Task: estimate the r²SCAN+rVV10 result for Sb3Te (space group Pmm2, No. 25).
Answer: calculated band gap 0.00 eV

Q: What does r²SCAN+rVV10 give for K2InPuCl8 (space group P2/m, No. 10)?
A: The magnetisation is 0.16 T.

Q: What does r²SCAN give for YMgIr (space group P-62m, No. 189)?
A: The unscreened plasma energy of free electrons is 3.17 eV, the least unscreened plasma energy over polarisations is 3.10 eV, the lowest plasmon is 13.23 eV, the plasmonic quality −ε1/ε2 at 633 nm is 0.08, the sunlight absorbed by an opaque piece is 40 % and the daylight through a 10 nm film is 21 %.

Q: What does r²SCAN give for LaPd2Ga5 (space group Immm)?
A: The states at the Fermi level is 0.29 per eV per atom.